Computed values

Q: What does PW91 give for Na2Mg2CS (P4mm) (+0.75% biaxial strain in the (001) plane)?
A: The hole effective mass (harmonic mean over directions) is 0.907 m_e.

Task: estimate the r2SCAN result for LaSbAl2O6 (No. 121).
Answer: hole effective mass (harmonic mean over directions) 0.971 m_e

Q: What does WC give for HfSi2O6 (C222) (remark: doubtful)?
A: The hole effective mass (harmonic mean over directions) is 1.905 m_e.

Q: What does PBEsol give for CdPbSe2 (No. 166) (remark: doubtful: the gap is so narrow that the bands may be inverted)?
A: The hole effective mass (harmonic mean over directions) is 0.388 m_e.

Task: estimate the r2SCAN+rVV10 result for Al2ScLaO6 (No. 121).
Answer: hole effective mass (harmonic mean over directions) 1.074 m_e

Task: estimate the BLYP result for ZrHfSc4Ba2O12 (No. 6) (remark: doubtful).
Answer: hole effective mass (harmonic mean over directions) 1.592 m_e

Q: What does rSCAN give for SnGeSSe (No. 160) (remark: doubtful)?
A: The hole effective mass (harmonic mean over directions) is 0.328 m_e.

Task: estimate the PBEsol result for Al3Ga2P4As (No. 44).
Answer: hole effective mass (harmonic mean over directions) 0.266 m_e

Q: What does PBE+D3 give for lanthanum aluminium oxide (LaAlO3) (No. 74) ((001)-plane biaxial strain: -3%, cell clamped out of plane)?
A: The hole effective mass (harmonic mean over directions) is 0.971 m_e.

Q: What does PBE give for W2MoS5Se (Cm) (+1% uniaxial strain along [010])?
A: The hole effective mass (harmonic mean over directions) is 0.651 m_e.

Q: What does LDA (VWN) give for CdI2 (P42/nmc) (remark: doubtful)?
A: The hole effective mass (harmonic mean over directions) is 0.654 m_e.

Q: What does GLLB-SC give for PbCdS2 (P3m1) (at 2 GPa) (remark: doubtful)?
A: The hole effective mass (harmonic mean over directions) is 0.723 m_e.

Task: estimate the r2SCAN result for LaGeAlTiO6 (No. 216) (remark: doubtful).
Answer: hole effective mass (harmonic mean over directions) 1.221 m_e

Task: estimate the PBEsol result for PbAl2ZrO6 (I-42m).
Answer: hole effective mass (harmonic mean over directions) 0.737 m_e

Task: estimate the r2SCAN+D3(BJ) result for LiKTe (No. 129) (+3% equibiaxial strain in (001)) (remark: doubtful).
Answer: hole effective mass (harmonic mean over directions) 0.716 m_e

Q: What does PBEsol give for Sn2Si3C5 (No. 160) (+3% equibiaxial strain in (10-10))?
A: The hole effective mass (harmonic mean over directions) is 0.442 m_e, the total energy per atom referenced to zero strain is 27.53 meV/atom and the half-trace of the in-plane stress tensor (compression negative) is 11.30 GPa.

Q: What does PBE+SOC give for SrBaNF (No. 160) (remark: doubtful)?
A: The hole effective mass (harmonic mean over directions) is 4.243 m_e.

Q: What does PBE give for HfZr3S8 (Pmm2)?
A: The hole effective mass (harmonic mean over directions) is 0.393 m_e.

Task: estimate the PBE result for ScInN2 (R-3m) (-1.5% uniaxial strain along [0001]).
Answer: hole effective mass (harmonic mean over directions) 0.417 m_e, total energy per atom referenced to zero strain 2.865 meV/atom and axial stress under uniaxial loading (tensile positive) -4.776 GPa

Q: What does r2SCAN+rVV10 give for PtPdSe3S (P21)?
A: The hole effective mass (harmonic mean over directions) is 0.633 m_e.

Task: estimate the PBE result for GeSi5 (P2/m).
Answer: hole effective mass (harmonic mean over directions) 0.199 m_e

Q: What does GFN1-xTB (tight binding) give for SnSi4C5 (No. 8) (+1% strain along the [010] axis, no transverse cell relaxation) (remark: doubtful)?
A: The hole effective mass (harmonic mean over directions) is 0.808 m_e.

Q: What does r2SCAN give for Ti2ZrBa3O9 (No. 25) (10 GPa) (remark: doubtful)?
A: The hole effective mass (harmonic mean over directions) is 1.258 m_e.

Q: What does PBE+D3(BJ) give for In3Se2S (Cm)?
A: The hole effective mass (harmonic mean over directions) is 0.151 m_e.

Q: What does LDA give for GaAlIn2O6 (No. 146) (applied [1-100]–[0001] shear of +1.5%) (remark: doubtful)?
A: The hole effective mass (harmonic mean over directions) is 1.545 m_e.

Task: estimate the PBE result for ZnMgO2 (No. 156).
Answer: hole effective mass (harmonic mean over directions) 0.985 m_e

Task: estimate the PBE result for baddeleyite-type hafnium(IV) oxide (+1% equibiaxial strain in (001)).
Answer: hole effective mass (harmonic mean over directions) 2.323 m_e, total energy per atom referenced to zero strain 2.766 meV/atom and half-trace of the in-plane stress tensor (compression negative) 3.879 GPa

Task: estimate the r2SCAN result for lithium antimony hexafluoride (LiSbF6) (No. 148) (remark: doubtful).
Answer: hole effective mass (harmonic mean over directions) 6.343 m_e

Q: What does PBE give for AlGaInP3 (No. 44)?
A: The hole effective mass (harmonic mean over directions) is 0.243 m_e.

Task: estimate the PBEsol result for ZnCd4Mg2Se7 (No. 160) (+3% uniaxial deformation along [0001]).
Answer: hole effective mass (harmonic mean over directions) 0.279 m_e, total energy per atom referenced to zero strain 4.570 meV/atom and axial stress under uniaxial loading (tensile positive) 1.953 GPa

Q: What does r2SCAN+D3(BJ) give for Mo4SSeTe6 (No. 6) (-0.5% uniaxial deformation along [010])?
A: The hole effective mass (harmonic mean over directions) is 1.392 m_e, the total energy per atom referenced to zero strain is 0.291 meV/atom and the axial stress under uniaxial loading (tensile positive) is -0.703 GPa.

Q: What does r2SCAN give for Pb4SSe2Te (No. 25) (remark: doubtful)?
A: The hole effective mass (harmonic mean over directions) is 0.120 m_e.